Compound; Case; Theory; Remark; Result
amorphous InGaZnO4 of low density (5.53 g/cm³); "O atom (bonded to 1 In and 2 Ga; 3.02 Å from the defect) at an O vacancy (charge +2; the missing O was bonded to 2 In, 1 Ga and 1 Zn; nearest metals Zn at 2.2 Å, In at 2.5 Å, In at 2.6 Å, Ga at 3.0 Å and Ga at 3.3 Å)"; r2SCAN meta-GGA; "such values missed their lab check; a learned potential made the glass; includes a lasting rearrangement of the glass"; "¹⁷O NMR quadrupolar coupling parameter C_Q 5.76 MHz; η_Q 0.27"
a-In-Zn-O (cation ratio In:Zn = 5:1); "O atom (bonded to 3 In; 2.01 Å from the defect) at interstitial H (charge +1; as a hydroxyl; nearest metals In at 2.4 Å, In at 2.5 Å, In at 2.6 Å, In at 2.8 Å and In at 3.3 Å)"; HSE06 on r²SCAN geometries; "such values missed their lab check; a learned potential made the glass"; ¹⁷O NMR quadrupolar coupling parameter C_Q -2.28 MHz
amorphous 3:1:2 indium-gallium-zinc oxide; O atom (bonded to 2 In and 2 Zn at 1.92 to 2.18 Å), defect-free, melt-quenched sample 5; r2SCAN meta-GGA; "such values missed their lab check; a learned potential made the glass"; "¹⁷O NMR quadrupolar coupling parameter C_Q -0.66 MHz; η_Q 0.83"
a-In-Zn-O (cation ratio In:Zn = 1:3); O atom (bonded to 2 In and 1 Zn at 1.95 to 2.13 Å), defect-free, melt-quenched sample 3; r²SCAN with semicore states; "such values missed their lab check; a learned potential made the glass"; ¹⁷O NMR quadrupolar coupling parameter C_Q -3.35 MHz
amorphous Ga2O3; "O atom (bonded to 3 Ga; 2.94 Å from the defect) at an O vacancy holding two H (charge +2; as one H on metal and a hydroxyl; the missing O was bonded to 3 Ga; nearest metals Ga at 1.8 Å, Ga at 1.9 Å, Ga at 2.2 Å, Ga at 2.8 Å and Ga at 2.9 Å)"; HSE06 on r²SCAN geometries; "such values missed their lab check; a learned potential made the glass"; ¹⁷O NMR quadrupolar coupling parameter C_Q 6.38 MHz
a-Ga-Zn-O (cation ratio Ga:Zn = 2:1); "O atom (bonded to 2 Ga and 1 Zn; 3.24 Å from the defect) at an O vacancy holding one H (charge -1; as H on metal; the missing O was bonded to 3 Ga; nearest metals Ga at 1.4 Å, Ga at 1.6 Å, Ga at 2.2 Å, Ga at 3.4 Å and Zn at 3.4 Å)"; HSE06 on r²SCAN geometries; "such values missed their lab check; a learned potential made the glass; metals trap two of the electrons, and in HSE06 such forms are almost never as stable as charge +1"; ¹⁷O NMR quadrupolar coupling parameter C_Q 5.85 MHz
a-In-Zn-O (cation ratio In:Zn = 1:1); "O atom (bonded to 4 In; 3.28 Å from the defect) at interstitial H (charge -1; as a hydroxyl; nearest metals In at 2.7 Å, In at 2.7 Å, In at 2.9 Å, In at 3.1 Å and Zn at 3.1 Å)"; LAK on r²SCAN geometries; "such values missed their lab check; a learned potential made the glass; it may ionize in a larger cell; metals trap two of the electrons, and in HSE06 such forms are almost never as stable as charge +1; includes a lasting rearrangement of the glass"; ¹⁷O NMR quadrupolar coupling parameter C_Q -1.14 MHz
amorphous In-Zn oxide (In:Zn = 1:5); O atom (bonded to 4 Zn at 1.90 to 2.03 Å), defect-free, quenched sample 1; r2SCAN meta-GGA; "such values missed their lab check; a learned potential made the glass"; "¹⁷O NMR quadrupolar coupling parameter C_Q -1.16 MHz; η_Q 0.55"